Compound  Space group  Method  Remark  Result
La6Si2Te3S  #12  r²SCAN+rVV10  -  elastic constant (C11) 142 GPa; elastic constant (C12) 20.6 GPa; elastic constant (C13) 26.5 GPa; elastic constant (C22) 107 GPa; elastic constant (C23) 59.5 GPa; elastic constant (C33) 100 GPa
Ga3CuMg3Ge2  #189  r²SCAN  -  electrons per atom (filled shells, Cu 3d) 9.7; band centre from the Fermi level (filled shells, Cu 3d) -3.91 eV; electrons per atom (filled shells, Ga 4s) 1.3; band centre from the Fermi level (filled shells, Ga 4s) -6.60 eV; electrons per atom (filled shells, Ga 4p) 2.6; band centre from the Fermi level (filled shells, Ga 4p) -4.16 eV
In2ZnMg  #166  r²SCAN  -  theoretical band gap 0.00 eV
In3Ir5  #65  r²SCAN  -  volume 16.1 Å³/atom
C28H28P6  #2  r²SCAN+SOC  -  valence spin splitting 0.00 meV; valence spin splitting coefficient α 0.00 eV Å; conduction spin splitting 0.00 meV; conduction spin splitting coefficient α 0.00 eV Å
CoLiKCl4  #11  r²SCAN+U+rVV10  -  electrons per atom (filled shells, K 3p) 6.0; band centre from the valence band top (filled shells, K 3p) -11.84 eV; electrons per atom (filled shells, Co 3d) 7.2; band centre from the valence band top (filled shells, Co 3d) -2.80 eV; electrons per atom (filled shells, Cl 3p) 5.7; band centre from the valence band top (filled shells, Cl 3p) -1.75 eV
InHgPSe  #160  r²SCAN+rVV10  -  electron density of states mass 0.036 m_e; effective density of conduction states at 300 K 1.7e+17 per cm³; distance to the next conduction band 1.44 eV; hole mass 0.47 m_e; hole density of states mass 1.1 m_e; effective density of valence states at 300 K 3e+19 per cm³
Sr2CuAu3Sb4  P-4m2  r²SCAN+rVV10  -  field gradient Vzz (Sr) 1.42 ×10²¹ V/m²; field gradient's asymmetry (Sr) 0.09; quadrupole coupling size (Sr) 10.5 MHz; highest NQR line (Sr) 1.75 MHz; field gradient Vzz (Cu) -1.11 ×10²¹ V/m²; field gradient's asymmetry (Cu) 0.00
PbBa2TeO6  #12  HSE06  -  theoretical band gap 2.95 eV
AlBiBa2O6  #225  r²SCAN  -  bulk over shear modulus 1.56; longitudinal sound speed 6.01 km/s; transverse sound speed 3.53 km/s; mean sound speed 3.91 km/s; Debye temperature 490 K; minimum lattice thermal conductivity 1.3 W/(m K)
Ga3Rh4La2  #64  r²SCAN  -  permittivity at 633 nm (ε1) 2.7; permittivity at 633 nm (ε2) 21
Cu2MgLa  #194  r²SCAN  -  electrons per atom (filled shells, La 5d) 2.7; band centre from the Fermi level (filled shells, La 5d) -1.92 eV; electrons per atom (filled shells, La 4f) 0.2; band centre from the Fermi level (filled shells, La 4f) -1.74 eV; electrons per atom (filled shells, Cu 3d) 9.7; band centre from the Fermi level (filled shells, Cu 3d) -3.13 eV
Ga2PtTi3  #123  r²SCAN  -  mean Bader basin volume (Ti) 11.2 Å³; mean Bader basin volume (Pt) 20.9 Å³; mean Bader basin volume (Ga) 19.3 Å³
Ga6Y2La  #191  r²SCAN  -  reflectance (450 nm) 42 %; reflectance (550 nm) 46 %; reflectance (633 nm) 55 %; reflectance (650 nm) 55 %
In2PtPdBa  #129  r²SCAN  -  states at Fermi level with spin-orbit coupling 0.57 per eV per atom
WRu2Be  Fm-3m  r²SCAN  -  nearest neighbours (Ru–Be) 2.57 Å; nearest neighbours (W–Ru) 2.57 Å
CuFeSb2  #164  r²SCAN  -  formation energy 0.09 eV/atom
Cu2Fr2F7  #12  r²SCAN  -  electron density of states mass 6.4 m_e; effective density of conduction states at 300 K 4e+20 per cm³; distance to the next conduction band of its spin 4.87 eV; distance to the conduction bottom of the other spin 0.47 eV; hole mass 6.1 m_e; hole density of states mass 8.8 m_e
ScTe  #187  r²SCAN+rVV10  metallic, and in good metals electrons carry most of the heat  electronic thermal conductivity by Wiedemann Franz at 300 K (r2SCAN) 12 W/(m K); bulk over shear modulus 1.48; longitudinal sound speed 4.78 km/s; transverse sound speed 2.85 km/s; mean sound speed 3.16 km/s; Debye temperature 320 K; minimum lattice thermal conductivity 0.68 W/(m K)
Sc6As3SeS2  #12  r²SCAN  -  elastic constant (C46) -9.0 GPa
V4EuCs2O12  #123  r²SCAN  -  plasma frequency 0.50 eV; rms Fermi velocity 0.59 ×10⁵ m/s; resistivity times mean free path 150 ×10⁻¹⁶ Ω m²; lowest plasma frequency 0.49 eV; highest plasma frequency 0.54 eV; resistivity times mean free path along best axis 105 ×10⁻¹⁶ Ω m²
C9H21O4P  P63  r²SCAN+rVV10  -  mean Bader charge (C) -0.06 e; mean Bader charge (H) 0.12 e; mean Bader charge (P) 3.15 e; mean Bader charge (O) -1.27 e
Cu2YSr  #123  r²SCAN  -  reflectance (450 nm) 37 %; reflectance (550 nm) 42 %; reflectance (633 nm) 39 %; reflectance (650 nm) 42 %
Pd4NiTi5  #123  r²SCAN  -  log moment slope with log volume 2.43; hydrostatic bulk modulus 161 GPa